## BiSbS$_{3}$ (P2$_{1}$/m, no. 11)
DFT (r2SCAN) results
remark: without LO-TO splitting
highest zone-center phonon frequency: 329 cm⁻¹